First-principles data

[r2SCAN+rVV10] orthorhombic Hf3P4 (Pnma, No. 62): net spin moment = 0.00 μB/atom
[r²SCAN] hexagonal Cu2Cr3TeS4 (P6/mmm, No. 191): maximum local moment m_max = 2.96 Bohr magnetons, magnetisation μ0M = 0.00 T, absolute value of the spin polarization at EF = 0.00 %, magnetic energy difference ΔE = E_other − EFM (lowest-energy other order) = -40 meV per magnetic atom